LAK on r2SCAN geometries gives an H on metal at an O vacancy holding one H (charge +1) in a-InGaZnO (In:Ga:Zn = 1:3:6) (remark: such values missed their lab check, which had only other elements; a learned potential made the glass; some sites include a lasting rearrangement of the glass) a size of the quadrupole coupling C_Q of ²H (mean over 24 sites) of 0.062 MHz, a size of the quadrupole coupling C_Q of ²H (lowest of 24 sites) of 0.027 MHz, a size of the quadrupole coupling C_Q of ²H (highest of 24 sites) of 0.093 MHz, a scatter (1σ) of the size of the quadrupole coupling C_Q of ²H (over 24 sites) of 0.018 MHz, a size of the quadrupole coupling C_Q of ²H (mean over the 10 sites where it's bonded to 1 Ga and 1 Zn) of 0.067 MHz and a size of the quadrupole coupling C_Q of ²H (mean over the 7 sites where it's bonded to 2 Zn) of 0.062 MHz.
rev-vdW-DF2 gives an ordered monolayer of the thiol C11H25NS (R-SH → RS* + H*, R = 11-aminoundecyl, H* on a surface anion) on clean rutile SnO2 (110) surface (molecular coverage 2.33 nm⁻², 1 per periodic cell) (remark: this kind of calculation missed its lab check; sensitive to the slab's thickness; such changes were mostly too negative) a change in work function on coating (the step in the vacuum level, with no band bending) of -1.83 eV.
rev-vdW-DF2 predicts that the Au_2 cluster on a 1T-SnS2 monolayer (no chemical reaction with the support) (remark: the same calculation in r2SCAN+rVV10 missed its lab check) has an energy of the heaped or upright form less the flat-lying form of -0.01 eV.
hybrid DFT (HSE06) gives erbium substituting for zinc in zinc-blende ZnSe (using elemental reference phases for the atomic chemical potentials) (remark: the guest's 4f shell is frozen; not checked against measurements) a formation energy with Fermi level in mid gap of -1.65 eV, a most stable charge with Fermi level in mid gap of 1 e and a formation energy with Fermi level at valence band top (charge +1) of -2.86 eV.
HSE06 on r2SCAN geometries predicts that an H atom (neighbours Ga at 1.54 Å (which has 3 O); nearest O at 2.45 and 2.68 Å) at interstitial H (charge -1; as H on metal; nearest metals Ga at 1.5 Å, Ga at 2.6 Å, Ga at 2.9 Å, In at 2.9 Å and Ga at 3.0 Å) in In-Ga-O in the amorphous phase (In:Ga at. ratio 1:1) (remark: such values missed their lab check, which had only other elements; a learned potential made the glass; usually not the lowest form at this charge; includes a lasting rearrangement of the glass) has a quadrupole coupling C_Q of ²H of 0.081 MHz and a field-gradient asymmetry η of 0.04.
r2SCAN+rVV10 predicts that the reaction SiH3Cl(g) → SiH2Cl* + H* (dissociative adsorption) at two top atoms that face each other across a trough (bare Si and bare Si) on Si(110) surface with its remaining dangling bonds terminated by H (surface cell area 1.25 nm²) has a Si-Si distance at the transition state (a bond that the reaction forms) of 3.00 Å, a H-Si distance at the transition state (a bond that the reaction forms) of 2.19 Å, a Si-H distance at the transition state (a bond that the reaction breaks) of 1.56 Å and a lower bound on the transition state's imaginary frequency of 412 cm-1.
DFT (PBEsol) predicts that the band of the rock of CH2 bonded to two C (the highest in wavenumber of 5 such; one mode per cell) at the reacting site after the step O-H* + Ir(EtCp)(cod) → O-Ir(cod)* + EtCpH (cod = 1,5-cyclooctadiene) on Q³ α-cristobalite SiO2(101) surface (4.9 SiOH nm⁻²) (1.6 nm² supercell) (remark: not checked against measurements; another conformer than in r2SCAN+rVV10; the product may have lower forms; rough, from few k-points) has an infrared intensity (per cell, summed over both in-plane directions) of 7.5 km/mol.
PBEsol ΔSCF on r2SCAN geometries gives an Al atom (bonded to 11 Ti at 2.81 to 2.97 Å; 3.1 Å from the defect's centre; 4.1 Å into the electrode from the electrode's other outer plane) at a Ti vacancy (4.1 Å into the electrode from the electrode's outer plane) in a stack of m-HfO2(001) between two Ti3AlC(001) contacts (remark: atoms' shifts narrowly missed their lab check; one small model of the interface; the stack's own moments are left out) a core-level Al 2p binding energy (from the Fermi level, calibrated to one measured line) of 72.23 eV.
PBE0-D3(BJ)/SMD//B3LYP-D4 gives the aqueous cleavage of the Si-O bond of Si(CH2CH2CF3)(CH3)2-OSiH3 (a cluster model of a silylated oxide or low-k film) by water (pure water, 3 explicit water molecules added, direct adduct-free alternative to the lowest pathway identified) (remark: this method missed its lab check) a Gibbs energy barrier at 25 °C (largest rise from the reactants or any minimum reached first) of 145.7 kJ/mol.
DD-r2SCAN gives N on C's site next to a vacancy of C in 4H-SiC in P63mc (on the hexagonal site of C and the quasi-cubic site of C, net spin 0 μB at charge +1 and 1 μB at charge 0, in a metastable form at charge +1) (remark: from an extrapolated curve; such barriers missed their lab check, and real ones can be far lower) a classical capture barrier from the configuration-coordinate curves (electron capture at charge +1) of 0.66 eV and a classical capture barrier from the configuration-coordinate curves (hole capture at charge 0) of 1.06 eV.
DFT (r2SCAN) predicts that oxygen interstitial near the heterointerface of an amorphous HfO2 film on amorphous In2O3 (amorphous In2O3 side of interface 1, depth 1.0 Å, bound to 1 Hf and 2 In in the +2 charge state, 2 Hf and 2 In in the -2 state) (remark: one site in one model; a metastable level in HSE06; the glass itself may hold the carrier; the defect moves or rebonds away from this site; not converged with the cell's size; its depth differs with its charge; the same calculation in HSE06 missed its lab check) has a transition level above valence band of amorphous In2O3 (0/-1) of 1.07 eV and a transition level above valence band of amorphous In2O3 (-1/-2) of 0.63 eV.
RPBE//r2SCAN+rVV10 gives the etch step (*N)2SiF2 + HF(g) + HF(g) → (*N)SiF3 + *NH + HF(g) (HF breaking the Si-N back bond, with a second HF as the proton's relay; once the site has reacted with 1 HF) on a-Si3N4 surface model with 4.3 NH2 sites and 4.3 NH sites per nm² (Si site with initial bond lengths Si-F 1.59, 1.61 Å and Si-N 1.73, 1.75 Å, breaking the 1.73 Å bond, 1.16 nm² cell) (remark: not checked against measurements; its edge-sharing tetrahedra may be unusually reactive; one patch of a glass that a learned potential made; one site of one small amorphous model; the surface is metastable, as it has a lower form) a reaction energy (from the separated reactants to the separated products) of 0.42 eV and a reaction energy (from the separated reactants to the adsorbed products, before desorption) of -0.04 eV.
RPBE on rescaled r2SCAN geometries predicts that a free-standing 0.45 nm thick (100) film of TaC in Fm-3m (2 atomic layers, 300 K, current along [011]) (remark: not checked against measurements) has a ballistic conductance per width (Fermi level shifted by -0.2 eV) of 5.76 G₀/nm, a ballistic conductance per width (Fermi level shifted by -0.1 eV) of 5.83 G₀/nm, a ballistic conductance per width (Fermi level shifted by +0.1 eV) of 6.42 G₀/nm and a ballistic conductance per width (Fermi level shifted by +0.2 eV) of 6.58 G₀/nm.
optB88-vdW//rev-vdW-DF2 predicts that the splitting of SiI2OCH3* into CH3O* and SiI2* on the silicon-terminated (021) face of ZrSi2 (c the shortest axis, b the longest) (remark: the same calculation in rev-vdW-DF2 missed its lab check; a lower path, on which other bonds change too, may exist) has an activation barrier from the adsorbed reactant of 0.98 eV.
RPBE on r2SCAN geometries gives vacancy-mediated rhenium diffusion in RuAl (ruthenium aluminide) in Pm-3m, No. 221 (initial configuration Re on Ru site plus V(Ru), ground-state pair has Re shifted to the Al site) (remark: not checked against measurements; an upper bound; activation energies built on it missed their lab check) a migration barrier (in all three dimensions) of 2.15 eV and a top of the highest hop in which the guest moves (above the lowest guest-vacancy pair) of 2.04 eV.
r2SCAN+rVV10 gives a zero-bias junction of FE ZrO2(001) (Pca2_1) with Ta-terminated TaN(111) on both sides (film thickness 8 cation planes, misfit strain taken up by rock-salt TaN, sharp interfaces, no domain walls, P measured from cubic fluorite) (remark: not checked against measurements; an electrode reconstructed) an out-of-plane electric field in the film (negative if it opposes the polarization) of 4.3 MV/cm.
DFT (PBEsol) predicts that the band of the In-O stretch of O bonded to Al, Ga and In (mixed with the bend of OH bonded to Al and In; one mode per cell) at the reacting site before the step O-H* + O-AlMe2* → (O)2AlMe* + CH4 (earlier: AlMe3 monomer binds at O-H and loses Me as CH4) on amorphous InGaZnO4 with 6.9 OH per nm² (1.2 nm² cell) (remark: one small patch, and a learned potential made the glass) has a mean length of the stretching bonds of 2.125 Å.
optB88-vdW//rev-vdW-DF2 predicts that SiH2Cl2 adsorbed on the PF3-precovered (2.6 nm⁻²), Ni/Si-terminated NiSi(111) surface (1.16 nm² surface supercell) (remark: the same calculation in rev-vdW-DF2 missed its lab check on clean surfaces) has an adsorption energy (negative if bound) of -0.49 eV and a change in adsorption energy from the clean surface (positive if weaker) of 0.00 eV.
harmonic transition-state theory on RPBE//rev-vdW-DF2 gives the reaction Al(acac)I2* → AlI2* + acac* on Al/Cu-terminated η2-CuAl(001) (axes b < c < a) (acac: acetylacetonate) a log10 of the forward rate constant in s⁻¹ (200 °C) of 11.8, a log10 of the forward rate constant in s⁻¹ (300 °C) of 12.4, a log10 of the forward rate constant in s⁻¹ (400 °C) of 12.9, a log10 of the backward rate constant in s⁻¹ (300 °C, per site at unit coverages) of 9.7 and a log10 of the reaction probability per collision from the gas (300 °C) of -4.4.
DD-RSH-CAM gives In on Mg's site in MgZnO2 in Pmc21 (an ordered alloy) (remark: a lower state may be missing; this method missed its lab check on levels) an emission width at 300 K (hole capture at charge 0) of 0.45 eV.
r2SCAN ΔSCF on HSE06 geometries gives an N atom (bonded to 1 H at 1.02 Å and 2 Si at 1.77 to 1.79 Å; bonded to the added H; 0.4 Å into the Si from the interface) at interstitial H (charge +1; 0.4 Å into the amorphous Si3N4 from the interface) in a stack of Si3N4-covered Si(001) (remark: atoms' shifts narrowly missed their lab check; one small model of the interface; a bond of the stack has broken) a core-level N 1s binding-energy shift (relative to the same atom without the defect) of 0.68 eV.
HSE06 ΔSCF on r2SCAN+rVV10 geometries predicts that a C atom (in a molecule with no bond to the surface; bonded to H, 2 C and Hf; one of 10 alike) of intact adsorbed HfCp2Me2 on Al2O3 (amorphous, 7.2 surface OH per nm²) (adsorbed at an areal density of 0.90/nm²) (remark: not checked against measurements; one small patch, and a learned potential made the glass; the surface is metastable, as it has a lower form) has a core-level C 1s binding-energy shift (relative to C bonded to H, 2 C and Hf in gaseous HfCp2Me2) of -0.87 eV.
B3LYP-D4/C-PCM predicts that the transition state in the aqueous oxidation of the Si-H bond of SiH-H on an edge of a ten-atom cage cut from silicon and capped with H, as on a (100) face (a cluster model of silicon) by peracetic acid with HF (3 further explicit waters, etchant at 1 mol/L, its parts already together, one-step oxidation; at this point: Si-O forms, H-O forms, Si-H breaks, O-O breaks and 4 H transfers) has a Si-H distance (bond to the leaving group) of 1.564 Å, a magnitude of the imaginary frequency of 588 cm-1, a Si-O distance (forming bond) of 1.825 Å and an angle between the forming bond and the bond to the leaving group of 62 degrees.
binary-encounter-Bethe (BEB) theory on G0W0 levels//ωB97X-D3(BJ) predicts that gaseous Ge(CH2Ph)Cl3 (name: (benzyl)trichlorogermane) (remark: not checked against measurements) has a total electron-impact ionization cross section at 10 eV of 0.231 Å², a total electron-impact ionization cross section at 12 eV of 1.01 Å², a total electron-impact ionization cross section at 15 eV of 4.42 Å², a total electron-impact ionization cross section at 20 eV of 11.3 Å², a total electron-impact ionization cross section at 30 eV of 20.9 Å² and a total electron-impact ionization cross section at 50 eV of 28.4 Å².
harmonic transition-state theory on optB88-vdW//rev-vdW-DF2 gives the reaction Ir(cod)(Cp)* → Ir(cyclo[CH2CH2CHCHCH2CHCHCH])(Cp)* + H* on Ir(100) (cod: 1,5-cyclooctadiene) (remark: the same calculation in rev-vdW-DF2 missed its lab check on barriers) a log10 of the forward rate constant in s⁻¹ (200 °C) of 6.7, a log10 of the forward rate constant in s⁻¹ (300 °C) of 7.7, a log10 of the forward rate constant in s⁻¹ (400 °C) of 8.4 and a log10 of the reaction probability per collision from the gas (300 °C) of 0.0.
DFT (r2SCAN) gives antimony substituting for nitrogen in ZrN (zirconium nitride) in Fm-3m, No. 225 (rich limits from the elemental reference phases or the onset of spontaneous vacancy formation, neglecting secondary compound phases) (remark: not checked against measurements) a solution energy (Zr-rich, Sb from bulk Sb) of 6.07 eV and a solution energy (N-rich, Sb from bulk Sb) of 8.29 eV.
DFT (r2SCAN) gives silicon substituting for gallium neighboring a gallium-site vacancy in zinc-blende gallium arsenide in F-43m, No. 216 (lowest-energy configuration for each charge state) a relaxation volume (charge -2, Fermi level at the valence band top) of -18.2 Å³, a relaxation volume (charge -2, Fermi level at the conduction band bottom) of -53.6 Å³, a slope of the formation energy with tensile biaxial strain in the (001) plane (charge -2, Fermi level at the valence band top, minimum over orientations) of 82 meV/%, a slope of the formation energy with tensile biaxial strain in the (001) plane (charge -2, Fermi level at the valence band top, maximum over orientations) of 100 meV/%, a slope of the formation energy with tensile strain under uniaxial stress along [110] (charge -2, Fermi level at the valence band top, minimum over orientations) of 35 meV/% and a slope of the formation energy with tensile strain under uniaxial stress along [110] (charge -2, Fermi level at the valence band top, maximum over orientations) of 50 meV/%.
harmonic transition-state theory on rev-vdW-DF2 predicts that the surface reaction H2O_ad → OH_ad + H_ad on Si-terminated Mo3Si(110) in the presence of 17.7 coadsorbed O per nm² (1.35 nm² surface supercell) (remark: this method missed its lab check on clean surfaces' barriers; the surface itself rearranges; the layer rearranges into a lower form than its reference; the layer has a lower arrangement that the search missed; the barrier may be far too high, as the path may not begin at the reactant's lowest pose; counts from the reactant's rearranged layer; the top may be too high, as its layer is in a higher form than the reactant's; may include a further rebuilding of the surface; only an estimate, as no saddle converged; may be too fast, as any rise to the separated fragments isn't counted) has a log10 of the forward rate constant in s⁻¹ (200 °C) of -13.9, a log10 of the forward rate constant in s⁻¹ (300 °C) of -9.2 and a log10 of the forward rate constant in s⁻¹ (400 °C) of -5.9.
HSE06 on r2SCAN geometries predicts that Cu_i at the P-terminated core of the 90° Shockley partial in InP (indium phosphide) in F-43m, No. 216 (Burgers vector 1/6⟨112⟩, line along ⟨110⟩, glide plane (111), core structure: glide set, with the double-period reconstruction, one defect per 16.7 Å of line) (remark: the same calculation in r2SCAN missed its lab check in Si; includes the potential of a charged line, which depends on the cell) has a binding energy to the dislocation (positive if they attract, Fermi level at mid-gap, charge -1 at the core and +1 in the bulk) of 0.25 eV and a binding energy to the dislocation (positive if they attract, charge +1) of 0.06 eV.
DFT (r2SCAN) predicts that an In atom (bonded to 5 O; to 6 O without the defect; 2.54 Å from the defect) at an O vacancy holding one H (charge -1; as H on metal; the missing O was bonded to 1 In, 2 Ga and 1 Zn; nearest metals Zn at 1.6 Å, Ga at 2.0 Å, Ga at 2.1 Å, In at 2.5 Å and Ga at 2.9 Å) in a-InGaZnO (In:Ga:Zn = 2:3:1) (remark: such values missed their lab check, which had only other elements; a learned potential made the glass; it may ionize in a larger cell; metals trap two of the electrons, and in HSE06 such forms are almost never as stable as charge +1) has a quadrupole coupling C_Q of ¹¹⁵In of 120 MHz and a field-gradient asymmetry η of 0.69.
rev-vdW-DF2 gives RhCl(CO)2 on the Al-precovered (15.8 atoms nm⁻²), Al/Rh-terminated RhAl(110) surface (1.01 nm² surface supercell) (remark: the surface itself rearranges; a bond is so stretched that an adsorbate may be little more than its pieces; an adsorbed state may be short-lived; it may split as it lands) a net Bader charge on the adsorbate of -2.34 e, a work function change on adsorption of 0.83 eV and a highest harmonic wavenumber of the adsorbate of 1992 cm-1.
DFT (PBEsol) gives grain-boundary diffusion of Ti along the (10-12)[1-210] symmetric tilt boundary of hcp Ru (remark: the same calculation in r2SCAN missed its lab check) an activation energy including any defect formation (along [1-210]) of 3.84 eV and an activation energy including any defect formation (along [10-1-1]) of 4.40 eV.